Sr₂P₂S₆ [No. 14], element: P by DFT-PBEsol => average ³¹P isotropic shielding 170 ppm, spread of ³¹P magnetic shielding constants among crystallographic sites 0 ppm